First-principles data

PrCr2Si2C (space group P4/mmm)
functional: DFT (r2SCAN)
colour CIELAB (L*): 75
colour CIELAB (a*): -2
colour CIELAB (b*): 0.00
colour CIELAB (C*): 2

tetragonal PdRh₉Cr₂ (space group P4/mmm, tetragonal)
functional: DFT (r2SCAN)
mean Bader charge (Cr): 1.03 e
mean Bader charge (Rh): -0.22 e
mean Bader charge (Pd): -0.09 e